[r2SCAN] Ir1 Mg4 Pd1 Si2 (P-6m2, #187): average Mg vibrational frequency ω_av = 244 1/cm, average Ir vibrational frequency ω_av = 121 1/cm, average Pd vibrational frequency ω_av = 134 1/cm, average Si vibrational frequency ω_av = 283 1/cm
[r2SCAN] Ca1 O4 W1 (I41/a, #88): average Ca vibrational frequency ω_av = 205 1/cm, average W vibrational frequency ω_av = 191 1/cm, average O vibrational frequency ω_av = 464 1/cm
[r²SCAN+rVV10] Bi2GeS4 (Pnma): average Bi vibrational frequency ω_av = 75 1/cm, average Ge vibrational frequency ω_av = 111 1/cm, average S vibrational frequency ω_av = 203 1/cm
[r2SCAN] La2 O6 Te1 (P212121, #19): average La vibrational frequency ω_av = 136 1/cm, average Te vibrational frequency ω_av = 256 1/cm, average O vibrational frequency ω_av = 415 1/cm
[r2SCAN] alpha-NdB3O6: average Nd vibrational frequency ω_av = 142 1/cm, average B vibrational frequency ω_av = 882 1/cm, average O vibrational frequency ω_av = 540 1/cm
[r2SCAN] Cu2 Ir1 O5 (C2/c, #15): mean phonon frequency = 354 1/cm, Debye temperature Θ_D based on the mean phonon frequency ⟨ω⟩ = 680 K, width of the widest forbidden frequency range between phonon bands = 49 1/cm, ZPE = 65.9 meV atom⁻¹, isochoric specific heat capacity (298 K) = 0.384 J g⁻¹ K⁻¹
[r2SCAN] Ba2MgSi2O7 (C2/c): average Ba vibrational frequency ω_av = 101 1/cm, average Mg vibrational frequency ω_av = 361 1/cm, average Si vibrational frequency ω_av = 586 1/cm, average O vibrational frequency ω_av = 467 1/cm
[r2SCAN] Ge1 Ni8 (I4/mmm, #139): average Ni vibrational frequency ω_av = 205 1/cm, average Ge vibrational frequency ω_av = 175 1/cm
[r²SCAN+U] Cs2KVF6 (R-3m): average Cs vibrational frequency ω_av = 61 1/cm, average K vibrational frequency ω_av = 159 1/cm, average V vibrational frequency ω_av = 324 1/cm, average F vibrational frequency ω_av = 239 1/cm
[r²SCAN+rVV10] Hg1 Se2 Zn1 (Pmn21, #31): average Hg vibrational frequency ω_av = 60 1/cm, average Zn vibrational frequency ω_av = 140 1/cm, average Se vibrational frequency ω_av = 153 1/cm
[r2SCAN] Ba1 Sn1 (Cmcm, #63): average Ba vibrational frequency ω_av = 74 1/cm, average Sn vibrational frequency ω_av = 92 1/cm
[r2SCAN] tetragonal W5Si3: average W vibrational frequency ω_av = 141 1/cm, average Si vibrational frequency ω_av = 356 1/cm
[r2SCAN] Al1 Na3 P2 (Ibam, #72): average Na vibrational frequency ω_av = 149 1/cm, average Al vibrational frequency ω_av = 290 1/cm, average P vibrational frequency ω_av = 233 1/cm
[r²SCAN+U] Cu2FeAlO4 (P-3m1): average Cu vibrational frequency ω_av = 165 1/cm, average Fe vibrational frequency ω_av = 255 1/cm, average Al vibrational frequency ω_av = 397 1/cm, average O vibrational frequency ω_av = 493 1/cm
[r2SCAN] Ge1 Na1 O4 Y1 (Pnma, #62): average Na vibrational frequency ω_av = 202 1/cm, average Y vibrational frequency ω_av = 191 1/cm, average Ge vibrational frequency ω_av = 298 1/cm, average O vibrational frequency ω_av = 440 1/cm
[r2SCAN] Co13 Pt3 (P-6m2, #187): average Co vibrational frequency ω_av = 186 1/cm, average Pt vibrational frequency ω_av = 124 1/cm